First-principles data

Q: What does r2SCAN give for orthorhombic SrMnIn4 (space group Cmcm)?
A: The net magnetic moment μ is 0.62 μ_B/atom.

Task: estimate the r²SCAN+U result for orthorhombic Ag2MnHCl6 (space group Pnnm).
Answer: net magnetic moment μ 0.40 μ_B/atom